Computed values

When C on O's site next to Mg on Hf's site in monoclinic HfO2 (space group P21/c) is calculated with r2SCAN, the lowest energy found at a separation of 4.6 Å relative to the nearest-neighbor pair (charge state -4) is -0.83 eV and the lowest energy found at a separation of 4.92 Å relative to the nearest-neighbor pair (charge state -4) is -0.89 eV. When the (O_N + B_Ga) complex in wurtzite gallium(III) nitride (space group P63mc) is calculated with r2SCAN, the lowest energy found at a separation of 3.23 Å relative to the nearest-neighbor pair (charge state +1) is 0.44 eV, the lowest energy found at a separation of 3.73 Å relative to the nearest-neighbor pair (charge state +1) is 0.47 eV, the lowest energy found at a separation of 3.74 Å relative to the nearest-neighbor pair (charge state +1) is 0.47 eV and the lowest energy found at a separation of 4.54 Å relative to the nearest-neighbor pair (charge state +1) is 0.50 eV. We ran r2SCAN on F on O's site next to a vacancy of Zr in monoclinic ZrO2 (space group P21/c) (remark: F_O–v_Zr can rearrange into a lower defect) and found that its lowest energy found at a separation of 4.91 Å relative to the nearest-neighbor pair (charge state -3) is 0.91 eV and its lowest energy found at a separation of 5.02 Å relative to the nearest-neighbor pair (charge state -3) is 0.90 eV. We ran r2SCAN on the (P_C + Be_Si) complex in 4H-silicon carbide (space group P63mc) and found that its lowest energy found at a separation of 3.61 Å relative to the nearest-neighbor pair (charge state -1) is 0.97 eV. When Ga on Al's site next to Ti on Al's site in wurtzite AlN (space group P63mc) is calculated with r2SCAN, the lowest energy found at a separation of 4.37 Å relative to the nearest-neighbor pair (charge state +1) is 0.00 eV.